First-principles data

monoclinic HfO2, Sn–Ti defect pair (Sn_Hf–Ti_Hf), charge -1, spin 1/2, about C1 symmetry, nucleus: O with 3 Hf at 2.12 to 2.21 Å and 1 Ti at 2.19 Å, 2.19 Å from the atom with the most spin / PBEsol on HSE06 geometries / ¹⁷O isotropic hyperfine coupling constant 2.85 MHz / uniaxial hyperfine constant b of the oxygen-17 nucleus (A∥ = a + 2b) -2.33 MHz / quadrupolar coupling constant χ of oxygen-17 -0.68 MHz / site spin magnetisation (Voronoi-cell integration) 0.019 electrons
theta-Al2O3 [No. 12], F–Ga defect pair (F_O–Ga_Al), charge 0, spin 1/2, on the Al site with 4 O at a mean 1.77 Å and the O site with 3 Al at a mean 1.83 Å, about Cs symmetry, nucleus: O with 3 Al at 1.77 to 1.88 Å, 3.46 Å from the atom with the most spin, mean of 2 alike / PBEsol on HSE06 geometries (remark: this charge is never the stable one) / ¹⁷O isotropic hyperfine coupling constant -13.4 MHz / uniaxial hyperfine constant b of the oxygen-17 nucleus (A∥ = a + 2b) -0.80 MHz / quadrupolar coupling constant χ of oxygen-17 3.12 MHz / site spin magnetisation (Voronoi-cell integration) 0.009 electrons